- GaAl7N8 (gallium aluminum nitride) (Cm, monoclinic), Ni atom occupying an Al lattice site, an ordered alloy, on the 2a site with 4 N neighbours at a mean 1.90 Å: DD-RSH-CAM r_min(Ni–N), charge state q = +1 1.88 angstrom, nickel displacement from the lattice site in the +1 charge state 0.09 angstrom, r_min(Ni–N), charge state q = 0 1.92 angstrom, nickel displacement from the lattice site in the 0 charge state 0.00 angstrom, r_min(Ni–N), charge state q = -1 2.03 angstrom, nickel displacement from the lattice site in the -1 charge state 0.03 angstrom
- wurtzite InN (P63mc), Ni on In's site: DD-RSH-CAM (remark: this charge state isn't settled) r_min(Ni–N), charge state q = +3 1.90 angstrom, nickel displacement from the lattice site in the +3 charge state 0.84 angstrom, r_min(Ni–N), charge state q = 0 1.97 angstrom, nickel displacement from the lattice site in the 0 charge state 0.01 angstrom
- YAl3N4 (yttrium aluminum nitride) (Cm, monoclinic), Ni atom occupying an Y lattice site, an ordered alloy: DD-RSH-CAM r_min(Ni–N), charge state q = +4 1.81 angstrom, nickel displacement from the lattice site in the +4 charge state 0.64 angstrom, r_min(Ni–N), charge state q = +3 1.84 angstrom, nickel displacement from the lattice site in the +3 charge state 0.65 angstrom, r_min(Ni–N), charge state q = +1 1.90 angstrom, nickel displacement from the lattice site in the +1 charge state 0.15 angstrom